First-principles data

| formula | symmetry | system | functional | remark | overall reaction energy per atom removed [eV] |
|---|---|---|---|---|---|
| NiCl2(10-14) carrying one additional NiCl2 formula unit | - | reaction Ni* + 2 Cl* + 2 Hhfac(g) → Ni(hfac)2(g) + 2 HCl(g) at the added Ni atom (originally bonded to 4 Cl), 1.44 nm² cell | ωB97M-V//r²SCAN+rVV10 | r2SCAN+rVV10 missed its lab check on which materials etch; a structure isn't fully relaxed; another spin state is close in energy | 0.85 |
| 5-coordinated surface site of ScF3 (100) | - | reaction Sc* + 3 F* + Ga(NMe2)3(g) → Sc vacancy + ScF2(NMe2)(g) + GaF(NMe2)2(g) at a top Sc atom (originally bonded to 5 F), 1.62 nm² cell | HSE06-D3(BJ)//r²SCAN+rVV10 | r2SCAN+rVV10 missed its lab check on which materials etch; the vacancy's form may be peculiar to r2SCAN+rVV10 | 6.31 |
| bulk LiF | Fm-3m | etch reaction LiF(s) + CH3OH(g) → Li(OCH3)(g) + HF(g) | RPBE//r²SCAN+rVV10 | only r2SCAN+rVV10 has a lab check's verdict | 3.06 |
| CoCl2(s) | R-3m | etch reaction CoCl2(s) + 2 CH4(g) → Co(CH3)2(g) + 2 HCl(g) | r²SCAN+rVV10 | - | 6.31 |
| SnF4(001) | - | reaction Sn* + 4 F* + Si(CH3)3(OCH3)(g) → Sn vacancy + SnF3(OCH3)(g) + SiF(CH3)3(g) at a top Sn atom (originally bonded to 6 F), 1.65 nm² cell | HSE06-D3(BJ)//r²SCAN+rVV10 | r2SCAN+rVV10 missed its lab check on which materials etch | 3.73 |
| CaF2(s) | Fm-3m | etch reaction CaF2(s) + 2 HCl(g) → CaCl2(g) + 2 HF(g) | rev-vdW-DF2//r²SCAN+rVV10 | only r2SCAN+rVV10 has a lab check's verdict | 3.87 |
| a-HfO2 surface, F surface density 6.7 nm⁻² | - | reaction Hf* + 4 F* + 3 Zn(C2H5)2(g) → Hf vacancy + HfF(C2H5)3(g) + 3 ZnF(C2H5)(g) at a top Hf atom (originally bonded to 5 F and 1 O), 1.19 nm² cell | ωB97M-V//r²SCAN+rVV10 | r2SCAN+rVV10 missed its lab check on which materials etch; one patch of a glass that a learned potential made; the surface is metastable, as it has a lower form | 8.02 |
| bulk AlF3 | R-3c | etch reaction AlF3(s) + Hacac(g) → AlF2(acac)(g) + HF(g) | ωB97M-V//r²SCAN+rVV10 | only r2SCAN+rVV10 has a lab check's verdict | 2.04 |